DFT results

PBE run on ordered CuCoAs₀.₅Sb₀.₅ (P4mm), under uniaxial strain of +1.5% in the [110] direction finished: density of states within about 0.2 eV of the Fermi level = 0.754 states/eV per atom, spin polarisation near the Fermi level = 21.01 %, largest spin moment on one atom = 0.296 μB, energy relative to the unstrained cell = 0.994 meV/atom, uniaxial stress, positive in tension = 1.624 GPa